Calculated properties

r2SCAN on HSE06 geometries predicts that Cl_O-V_O in monoclinic ZrO₂ (P2₁/c) (charge +2, spin 1/2, on the O site with 3 Zr at a mean 2.09 Å and the O site with 3 Zr at a mean 2.09 Å, about C1 symmetry, nucleus: O with 4 Zr at 2.08 to 2.33 Å, 5.63 Å from the atom with the most spin) (remark: in a test radical the isotropic part was over 25% off the all-electron value) has an isotropic ¹⁷O hyperfine coupling a of -8.14 MHz and an axial ¹⁷O hyperfine coupling b (A∥ = a + 2b) of -1.17 MHz.
PBEsol on HSE06 geometries predicts that N_O-Si_Al in sapphire (Al₂O₃) (charge +1, spin 1/2, about C1 symmetry, nucleus: O with 4 Al at 1.85 to 2.02 Å, 2.69 Å from the atom with the most spin) has an isotropic ¹⁷O hyperfine coupling a of -7.22 MHz, an axial ¹⁷O hyperfine coupling b (A∥ = a + 2b) of -7.18 MHz, a quadrupole coupling eQVzz/h of ¹⁷O of 2.24 MHz and a net spin on the atom (in its Voronoi cell) of 0.043 electrons.
r2SCAN on HSE06 geometries gives W_Hf-V_O in HfZrO₄ (Pc) (polar orthorhombic phase, Hf and Zr in alternate (001) planes, charge -1, spin 1/2, on the O site with 1 Hf and 2 Zr at a mean 2.11 Å, about C1 symmetry, nucleus: O with 2 Zr at 2.02 to 2.19 Å and 1 Hf at 2.11 Å, 3.56 Å from the atom with the most spin) (remark: this charge is never the stable one; the ground state is unsure; in a test radical the isotropic part was over 25% off the all-electron value) an isotropic ¹⁷O hyperfine coupling a of -5.68 MHz and an axial ¹⁷O hyperfine coupling b (A∥ = a + 2b) of -1.81 MHz.
r2SCAN on HSE06 geometries gives F_O-Ti_Hf in monoclinic HfO₂ (P2₁/c) (charge 0, spin 1/2, on the O site with 3 Hf at a mean 2.08 Å, about C1 symmetry, nucleus: O with 1 Ti at 2.10 Å and 3 Hf at 2.13 to 2.23 Å, 2.1 Å from the atom with the most spin) (remark: in a test radical the isotropic part was over 25% off the all-electron value) an isotropic ¹⁷O hyperfine coupling a of -0.09 MHz and an axial ¹⁷O hyperfine coupling b (A∥ = a + 2b) of -2.16 MHz.